Simulation summary

crystal	space group	functional	hole mass (harmonic mean over directions) [m_e]
Ga3AlBN5	R3m	N12	0.611
MgCdHg2Se4	R3m	HLE17	0.220